Q: What does LDA give for the (010) surface of HgGa2Se2 (C2/m) (5.6 Å film)?
A: The ionisation energy is 5.3 eV.

Q: What does r²SCAN give for a (010) slab of CdS2Zn (Pmc2_1) (6.9 Å thick layer)?
A: The ionisation energy is 6.1 eV.

Task: estimate the HISS result for the (100) surface of Ca2CdSbBi (Cmc21) (9.3 Å film).
Answer: ionisation energy 4.3 eV

Task: estimate the MS0 result for a (11-20) slab of AsB5P2Sb2 (R3m) (3.4 Å thick layer).
Answer: ionisation energy 5.7 eV

Q: What does HSE12s give for a (11-20) slab of CsSbSn (P6_3mc) (9.0 Å thick layer)?
A: The ionisation energy is 3.5 eV.

Q: What does r²SCAN give for neutral V_Sn (next to 6 S) in a sheet of S7Sn4Te (supercell of 36 atoms) (remark: doubtful)?
A: The ionisation energy is 6.4 eV.

Q: What does r²SCAN give for a (010) slab of HgMgS2 (Cm) (3.8 Å thick layer)?
A: The ionisation energy is 6.2 eV.

Task: estimate the SG4 result for a (001) slab of inverse perovskite Ba3OSi (14.8 Å thick layer).
Answer: ionisation energy 1.6 eV

Task: estimate the LDA result for a (100) slab of K2NaO4Sb (I-4) (12.2 Å thick layer).
Answer: ionisation energy 6.0 eV

Q: What does HSE12s give for a (010) slab of Al5As2Sb3 (Cm) (8.4 Å thick layer)?
A: The ionisation energy is 5.5 eV.

Task: estimate the r2SCAN+rVV10 result for a (100) slab of CoNa2O4Sr (I-4) (5.7 Å thick layer).
Answer: ionisation energy 5.1 eV

Task: estimate the PBEsol result for Hf_Zr in a sheet of I2Se2Zr (25% Hf doping).
Answer: ionisation energy 5.8 eV

Task: estimate the PBEsol result for a (100) slab of MgSiTe4Tl2 (I-42m) (4.2 Å thick layer).
Answer: ionisation energy 5.3 eV

Q: What does LDA give for a two-dimensional (2D) nanosheet of Sb2SeTe2 (C2/m) (2-layer)?
A: The ionisation energy is 5.1 eV.

Task: estimate the PBEsol result for a (010) surface slab of BBrMg2N2 (around 10 angstroms thick, outermost boron swapped out for phosphorus).
Answer: ionisation energy 4.8 eV

Q: What does HSE06 give for the (11-20) surface of NaCrSe2 (R3m) (9.3 Å film)?
A: The ionisation energy is 4.9 eV.

Q: What does HISS give for a two-dimensional (2D) nanosheet of CdI2?
A: The ionisation energy is 7.4 eV.

Task: estimate the LDA result for a two-dimensional (2D) nanosheet of MoSSe3W (Pmc2_1) (2-layer) (remark: doubtful).
Answer: ionisation energy 5.7 eV

Q: What does LDA give for S_Se in a sheet of SeSi2 (1 of 16 replaced)?
A: The ionisation energy is 4.9 eV.

Task: estimate the HISS result for a (100) slab of GaIn2PSb2 (I-4m2) (10.9 Å thick layer).
Answer: ionisation energy 5.1 eV

Q: What does optB88-vdW give for a two-dimensional (2D) nanosheet of PtSSe (Cm) (2-layer) (remark: doubtful)?
A: The ionisation energy is 5.6 eV.

Q: What does GAM give for a (110) slab of Br5Na2Tl3 (C2/m) (8.4 Å thick layer)?
A: The ionisation energy is 5.5 eV.

Q: What does PBEsol give for neutral S_Ga (next to 1 Ga, 2 S and 1 Se) in a sheet of Ga2SSe (supercell of 32 atoms) (remark: doubtful)?
A: The ionisation energy is 5.6 eV.

Task: estimate the HSE06+D3(BJ) result for a two-dimensional (2D) nanosheet of AsP3 (Cm) (2-layer) (remark: doubtful).
Answer: ionisation energy 6.2 eV